Computed values

With DFT (LDA), we obtain for ScZnCsF<sub>6</sub> in P312 a cell volume per atom of 17.5 Å^3/atom.
Calculations on AlLa<sub>3</sub>C in Pm-3m (at the lattice parameters of La<sub>3</sub>AlO) with MACE-MPA-0 (machine-learned potential) yield a softest optical mode frequency at q = 0 (negative if unstable) of -65.55 cm-1.
Calculations on Pt<sub>2</sub>NaTe<sub>3</sub> in R-3m with DFT-HSE06 yield a calculated minimum direct band gap of 0.802 eV.
Calculations on wurtzite zinc monoxide (under biaxial strain of +1.6% in the (11-20) plane) with PET-OMAD-S (machine-learned potential) yield a strain energy of 3.341 meV atom⁻¹ and an average in-plane stress (tensile positive) of 2.898 GPa.
With BEEF-vdW, we obtain for ZnZrHf in P6<sub>3</sub>/mmc a ΔE<sub>f</sub> of -0.07 eV per atom.
With DFT-PBEsol, we obtain for AuNiHfTi in P4mm (at the lattice parameters of TiTaNiAu) a ρ<sub>ab</sub> (phonon-limited, 300 K) of 13.96 micro-ohm cm, a ρ<sub>ph</sub>(300 K) along c of 20.57 micro-ohm cm, an electron-phonon coupling parameter of 0.238 and an electron MFP at room temperature of 8.452 nm.
Calculations on Ba2Ga4Te3Se5 in Pm with BEEF-vdW yield a hole conductivity effective mass (directional harmonic mean) of 0.803 m_e and a BaGa<sub>2</sub>Te<sub>4</sub>–BaGa<sub>2</sub>Se<sub>4</sub> mixing energy (Cccm endmembers as reference) of 10.75 meV atom⁻¹.
With DFT-r2SCAN, we obtain for HfZr2BC in C2/c a ΔE<sub>f</sub> of -0.66 eV per atom.
Calculations on Ag2PbSiS2Se2 in Fmm2 with DFT-HSE06 yield a ΔE<sub>f</sub> of -0.47 eV per atom.
With DFT-PBEsol, we obtain for PbTa<sub>5</sub> in Cmmm a softest optical mode frequency at q = 0 (negative if unstable) of 61.97 cm-1.
Calculations on Rb<sub>4</sub>HClBr<sub>2</sub> in P2/m with SevenNet-0 (machine-learned potential) yield a bulk modulus of 12 GPa.
With DFT-PBEsol, we obtain for AlCuNiHf in F-43m a bulk modulus of 162 GPa.
With rVV10, we obtain for ZnN<sub>6</sub> in P2<sub>1</sub>/c (-0.75% [010] uniaxial strain) a cell volume per atom of 13.8 Å^3/atom.
With DFT-r2SCAN, we obtain for WPdNi2 in I-4m2 a calculated density of 13.34 g/cm3, an average nearest-neighbor distance of 2.560 Å, a cell parameter a of 3.620 Å, a cell length c of 7.747 Å and an avg. NN distance at the Pd site (12 neighbors) of 2.621 Å.
With DFT-r2SCAN, we obtain for LaLu2In in P4/mmm a softest optical mode frequency at q = 0 (negative if unstable) of 68.91 cm-1.
With PET-OMAD-S (machine-learned potential), we obtain for Rb2Cd2SSe2 in C2/m a bulk modulus of 21 GPa.
Calculations on Ca<sub>4</sub>As<sub>2</sub>ClBr in P2/m with DFT-PBEsol (remark: doubtful) yield a static k value of 15.8.
Calculations on Pd<sub>2</sub>MgCaSi<sub>2</sub> in P-3m1 with GAM yield a softest optical mode frequency at q = 0 (negative if unstable) of 96.79 cm-1.
Calculations on Hf<sub>2</sub>Ge<sub>2</sub>SeS in P4mm with DFT (LDA) yield a cell volume per atom of 17.2 Å^3/atom.
With HISS, we obtain for Th3P4-type trihafnium tetranitride (+1.5% [110] uniaxial strain) a calculated bandgap energy of 2.41 eV. Measurements on unstrained Hf3N4 (cubic (c-Hf3N4), I-43d) find a band gap of 1.8 eV.
With DFT-r2SCAN, we obtain for Cd<sub>4</sub>ZnS<sub>2</sub>Se<sub>3</sub> in R3m (under biaxial strain of +2% in the (0001) plane) a strain energy of 5.796 meV atom⁻¹ and an average in-plane stress (tensile positive) of 1.741 GPa.
With DFT-PBEsol, we obtain for Al<sub>3</sub>Ir<sub>2</sub>Lu in P6/mmm an in-plane ρ<sub>0</sub> × λ (⊥ c) of 15.03 10⁻¹⁶ Ω m², a ρ × λ parallel to the c axis of 8.191 10⁻¹⁶ Ω m², a Poisson's ratio (Voigt–Reuss–Hill average) of 0.277, a speed of sound (longitudinal, polycrystalline) of 5.004 km/s, a polycrystalline shear wave velocity of 2.781 km/s and a Debye temperature from elastic constants of 362.2 K.
Calculations on lutetium orthoborate in Pmmn with PET-OMAD-S (machine-learned potential) yield a softest optical mode frequency at q = 0 (negative if unstable) of 58.82 cm-1.
Calculations on MgCdO2 in C2/c with DD-RSH-CAM yield a calculated bandgap energy of 3.27 eV.
With DFT-PBEsol, we obtain for BeMgGe<sub>2</sub>As<sub>4</sub> in I-4 (at the lattice parameters of MgBeSn<sub>2</sub>As<sub>4</sub>) (remark: without LO-TO splitting) a highest-frequency Γ mode without LO–TO splitting of 406 cm-1.
Calculations on Ca<sub>6</sub>Se<sub>3</sub>TeS<sub>2</sub> in C2/m with DFT-r2SCAN yield a calculated bandgap energy of 2.32 eV.
With DFT-PBEsol, we obtain for AlPd<sub>3</sub> in P4/mbm a ΔE<sub>f</sub> of -0.65 eV per atom.
With PET-OMat-S (machine-learned potential), we obtain for MgLa2InN in P4/mmm a bulk modulus of 64 GPa.
With DFT-PBEsol, we obtain for GaNiRuSc in F-43m a softest optical mode frequency at q = 0 (negative if unstable) of 186.0 cm-1.
With OFR2, we obtain for Al<sub>4</sub>CuMo in I4/mmm a cell volume per atom of 17.3 Å^3/atom.
With DFT-HSE06, we obtain for PbRhTiLi in F-43m (uniaxially strained by +1% along [001], zero transverse strain) a calculated bandgap energy of 1.42 eV.
With TASK, we obtain for GaAgSiSe<sub>4</sub> in I-4 a calculated minimum direct band gap of 3.095 eV.